Simulation summary

Compound & Symmetry & lab value & Functional & Result \\
\hline
AuPd2Mg3H3 & P4/mmm & - & DFT-r2SCAN & density ρ 7.43 g/cm3; E_coh per atom 3.02 eV/atom; electronic density of states at the Fermi level N(EF) 0.183 per eV per atom \\
CuWO2(AsO4) & Pnma & - & DFT-r2SCAN & density ρ 5.37 g/cm3; E_coh per atom 5.11 eV/atom \\
In2TeSe2 & Cm & - & DFT-PBE & density ρ 5.25 g/cm3; E_compound − E_competing phases 30 meV/atom; E_coh per atom 2.90 eV/atom \\
Ru2TaLi & Fm-3m & - & DFT-r2SCAN & density ρ 11.57 g/cm3; E_compound − E_competing phases 60 meV/atom; E_coh per atom 5.74 eV/atom; electronic density of states at the Fermi level N(EF) 0.77 per eV per atom \\
BeRh & P2_13 & BeRh (Pm-3m): density 9.036 g/cm³ (X-ray density) & DFT-r2SCAN & density ρ 8.41 g/cm3; electronic density of states at the Fermi level N(EF) 0.536 per eV per atom \\
CaBN & I4/mmm & - & DFT-r2SCAN & density ρ 2.58 g/cm3; E_compound − E_competing phases 94 meV/atom; E_coh per atom 5.38 eV/atom; electronic density of states at the Fermi level N(EF) 0.22 per eV per atom \\
SrCs2P2O7 & C2/c & - & DFT-r2SCAN & density ρ 4.20 g/cm3; E_compound − E_competing phases -24 meV/atom; E_coh per atom 5.21 eV/atom \\
In4Te3 & Pnnm & - & r²SCAN+rVV10 & density ρ 6.22 g/cm3; E_compound − E_competing phases -1 meV/atom; E_coh per atom 2.96 eV/atom \\
SnCdS3 & R-3 & - & r²SCAN+rVV10 & density ρ 4.93 g/cm3; E_compound − E_competing phases 39 meV/atom; E_coh per atom 3.39 eV/atom \\
Y2LaSi & R-3m & - & DFT-PBEsol & density ρ 4.97 g/cm3; electronic density of states at the Fermi level N(EF) 1.03 per eV per atom \\
RbSbCl2F4 & C2/m & - & DFT-r2SCAN & density ρ 3.38 g/cm3; E_compound − E_competing phases 18 meV/atom; E_coh per atom 3.45 eV/atom \\
Ta2O3BrCl3 & Cm & - & r²SCAN+D4 & density ρ 4.89 g/cm3; E_compound − E_competing phases 8 meV/atom \\
Au3Rb2Te3 & P-62m & - & r²SCAN+rVV10 & density ρ 6.48 g/cm3; E_compound − E_competing phases 87 meV/atom; E_coh per atom 3.07 eV/atom; electronic density of states at the Fermi level N(EF) 0.18 per eV per atom \\
Pt2SnSb & P-6m2 & - & DFT-r2SCAN & density ρ 12.74 g/cm3; E_compound − E_competing phases -1 meV/atom; E_coh per atom 4.82 eV/atom; electronic density of states at the Fermi level N(EF) 0.36 per eV per atom \\
cubic potassium bismuthide & - & K3Bi (hexagonal, P63/mmc): density 2.98 g/cm³ (calculated density) & r²SCAN+rVV10 & density ρ 3.49 g/cm3; E_compound − E_competing phases -111 meV/atom; E_coh per atom 1.83 eV/atom \\
iodine monobromide & Cmcm & IBr (Cmc21): density 4.4157 g/cm³ (273 K) & rev-vdW-DF2 & density ρ 4.71 g/cm3; E_compound − E_competing phases -32 meV/atom \\
NiAs-type PbPt & - & - & DFT-r2SCAN & density ρ 14.97 g/cm3; E_compound − E_competing phases -59 meV/atom; E_coh per atom 4.56 eV/atom; electronic density of states at the Fermi level N(EF) 0.47 per eV per atom \\
Ni3Zn2Si4 & P-3m1 & - & DFT-r2SCAN & density ρ 5.76 g/cm3; E_compound − E_competing phases 54 meV/atom; E_coh per atom 4.25 eV/atom; electronic density of states at the Fermi level N(EF) 0.30 per eV per atom \\
TcLu4Te2 & I4/mcm & - & r²SCAN+rVV10 & density ρ 9.18 g/cm3; E_compound − E_competing phases -33 meV/atom; E_coh per atom 5.17 eV/atom; electronic density of states at the Fermi level N(EF) 0.34 per eV per atom \\
NiAs-type barium oxide & - & BaO (Fm-3m): cohesive energy 241 kcal/mol, or 5.23 eV per atom (298 K); BaO (halite, Fm-3m): density 6.09 g/cm³ (calculated from molar volume) & DFT-r2SCAN & density ρ 6.02 g/cm3; E_compound − E_competing phases 120 meV/atom; E_coh per atom 5.08 eV/atom \\
thorium dicarbide & P3_121 & ThC2 (monoclinic, C2/c): density 8.96 g/cm³ & DFT-PBEsol & density ρ 9.44 g/cm3; electronic density of states at the Fermi level N(EF) 0.38 per eV per atom \\
BaIn2O4 & Fd-3m & - & r²SCAN+rVV10 & density ρ 6.43 g/cm3; E_compound − E_competing phases 85 meV/atom; E_coh per atom 4.86 eV/atom \\
SnCuLu & F-43m & - & DFT-r2SCAN & density ρ 9.26 g/cm3; E_coh per atom 4.42 eV/atom; electronic density of states at the Fermi level N(EF) 0.137 per eV per atom \\
AlGaYb & P6_3mc & - & DFT-r2SCAN & density ρ 7.31 g/cm3; E_compound − E_competing phases 9 meV/atom; E_coh per atom 3.39 eV/atom; electronic density of states at the Fermi level N(EF) 0.49 per eV per atom \\
Ti3AlS6 & C2/m & - & DFT-r2SCAN & density ρ 3.33 g/cm3; E_compound − E_competing phases 76 meV/atom; E_coh per atom 5.00 eV/atom; electronic density of states at the Fermi level N(EF) 0.12 per eV per atom \\
InCu2Ba & R-3m & - & DFT-PBEsol & density ρ 6.50 g/cm3; electronic density of states at the Fermi level N(EF) 0.57 per eV per atom \\
Th2PoTe & P4/mmm & - & DFT-r2SCAN & density ρ 11.14 g/cm3; E_coh per atom 5.15 eV/atom \\
NiLaP & P6_3/mmc & - & DFT-r2SCAN & density ρ 6.60 g/cm3; E_compound − E_competing phases 11 meV/atom; E_coh per atom 5.26 eV/atom; electronic density of states at the Fermi level N(EF) 0.50 per eV per atom \\
TeSe2 & C2/m & - & optB86b-vdW & density ρ 5.84 g/cm3; E_compound − E_competing phases 15 meV/atom; electronic density of states at the Fermi level N(EF) 0.00 per eV per atom \\
ordered Na0.5Li1.5S & P2_1/m & - & r²SCAN+rVV10 & density ρ 1.92 g/cm3; E_compound − E_competing phases 38 meV/atom; E_coh per atom 3.45 eV/atom \\
IrHfSi & I4_1md & - & DFT-PBE & density ρ 12.62 g/cm3; E_compound − E_competing phases 329 meV/atom; E_coh per atom 6.85 eV/atom; electronic density of states at the Fermi level N(EF) 0.65 per eV per atom \\
GaTeI & P2_1/c & GaTeI (phase not stated): density 4.75 g/cm³ & r²SCAN+D4 & density ρ 5.03 g/cm3; E_compound − E_competing phases -34 meV/atom \\